Formula, System, Functional, Remark, "Surface binding energy of the solute relative to a substitutional site in bulk Au, negative for binding, for the site inherited from the cleaved boundary [eV]"
fcc Au Σ9 (221)[11̄0] symmetrical tilt grain boundary with K impurity, 0.77 nm² per solute atom, r²SCAN, not checked against measurements, -2.19